The (001) surface of Ag2CdSiTe4 (space group I-42m) was studied in r2SCAN, where its specific surface energy equals 0.2 J m-2.

Within r2SCAN, from the optical spectrum, hexagonal AlZr4N3 (space group P6_3/mmc, #194) is found to have a plasma frequency of the Drude term of 2.58 eV.

tetragonal Ca4Hg3Bi (space group I4/mmm, #139) was studied in r2SCAN, where its shear modulus equals 23 GPa and its Young's modulus of elasticity equals 58 GPa.

Within PBEsol, Cr2AlC MAX phase is found to have a mean atomic volume of 11 Å^3/atom.

Within DD-RSH-CAM with spin-orbit coupling, CuMg2GaSe4 (space group I-4) is found to have a calculated Eg of 2.9 eV.

Within AMSET without the carriers' screening of phonons (r2SCAN's bands fitted to HSE06's, with spin-orbit coupling), rhombohedral KYTe2 (space group R-3m, #166) is found to have a fraction of electron scattering due to polar phonons in the pure crystal at 900 K of 97 %, a thermoelectric power factor (PF) anisotropy ratio, best/worst axis, with electron doping optimised for the best axis (AMSET, T = 900 K) of 6.2, an n-type PF_max at 900 K (AMSET, best axis) of 18.8 μW/(cm K²), an electron conductivity σn at 900 K (10¹⁹ electrons/cm³, AMSET) of 11 S/cm and an AMSET carrier mobility at an n-type doping level of 10¹⁹ cm⁻³ and T = 900 K of 7 cm²/Vs.

Within Boltzmann equation in the hybrid HSE06, Ca3Se2S (space group Cc) (temperature: 300) is found to have an average lattice thermal conductivity at 300 K from the Boltzmann transport equation (HSE06) of 3.90 W/m·K, a lowest directional lattice thermal conductivity at 300 K from the Boltzmann transport equation with HSE06 of 3.58 W/m·K, a κL,max/κL,min at 300 K (HSE06, BTE) of 1.15 and an avg. phonon linewidth/frequency (300 K, BTE, HSE06) of 1.41 %.

Mo4BeC2 (space group Cmcm) was studied in r2SCAN, where its formation energy equals -0.1 eV per atom.

The (0 0 1) face of orthorhombic K2TeS2 (space group Cmc2_1, #36) was studied in r2SCAN+rVV10, where its specific surface energy equals 0.3 J m-2.

Within r2SCAN+DMFT at 600 K with a fixed double counting, paramagnetic, with an assumed rate for phonons, Hf2Mn3Si (space group P63/mmc) is found to have an electrical resistivity at 600 K from dynamical mean-field theory of 93 μΩ-cm.

Within r2SCANh, LaTa7O19 (space group P-6c2) is found to have a calculated Eg of 4.5 eV.

rhombohedral Ge2Se3 (space group R-3m, #166) was studied in rev-vdW-DF2, where its mass density equals 5.69 g/cm^3, its decomposition energy (negative if stable) equals 23 meV/atom and its electronic density of states at the Fermi level N(EF) equals 0.48 per eV per atom.